First-principles data

| crystal | method | d(Ir-F) for the reacting bond of reactant 1 [Å] | MBO(Ir–F) for the reacting bond in the first reactant | atomic charge of Ir in the first reactant from Hirshfeld population analysis [e] | separation between the Ga and C atoms of the second reactant's reacting bond [Å] | Mayer's bond order for the reacting gallium-carbon bond in the second-listed reactant | q<sub>Hirshfeld</sub>(Ga) in reactant 2 [e] |
|---|---|---|---|---|---|---|---|
| the gas-phase ligand exchange IrF6 + Ga(CH3)3 → Ir(CH3)F5 + Ga(CH3)2F | ωB97X-D3(BJ) | 1.83 | 0.96 | 0.87 | 1.97 | 1.03 | 0.52 |